Calculated properties

formula; space group; case; functional; net magnetization [μB/atom]; experiment
NiIn2O4; Fd-3m; spins alternating (001) planes; DFT-PBEsol; 0.00; -
double perovskite La2ZnIrO6; -; at 5 GPa; DFT-r2SCAN; 0.10; -
Mn2Co3Si; P63/mmc; -; optB88-vdW; 1.67; -
CoPt2Ni5; #139; -0.75% uniaxial strain along [001]; OFR2; 0.70; -
HfFe2; Fd-3m; -; DFT-HSE06; 1.31; saturation moment per atom 0.973 μB (MgCu2 type)
Ti2Cu3; I4/mmm; +0.75% shear strain between [001] and [100]; HISS; 0.39; -
Fe6GaGe; #123; +3% biaxial strain in the (001) plane; WC; 1.69; -
CdCr2VO6; R3; +3% uniaxial strain along [11-20], other dimensions held; HSEsol; 0.70; -